Calculated properties

At the ωB97X-D3(BJ) level, gaseous SOF3⁺ (singlet, cation of: trifluorooxosulfur) shows a vibrational zero-point energy of 0.431 eV, a harmonic wavenumber of the lowest-frequency vibration of 368 cm⁻¹ and a largest harmonic wavenumber of 1576 cm⁻¹.